crystal	system	functional	remark	net Rh gain per ALD cycle at a substrate temperature of 400 °C [atoms/nm²]
thermal ALD of RhSi on Si-terminated MnP-type RhSi(011) (axes b < a < c) from [RhCl(CO)2]2, then SiCl4, then H2	doses: 10 Pa for 2 s then 100 Pa for 10 s then 100 Pa for 10 s, with 5 s purges	a mean-field microkinetic model on optB88-vdW//rev-vdW-DF2 (worse than guessing on published processes)	this model missed its lab check; growth from the precursor alone may be false; the model has no sink for the precursor's carbon, so any that stays limits growth; saturation is unsure, as dense layers rebuild the surface; unlimited, CVD-like growth from an endless supply of gas, off the film's composition	15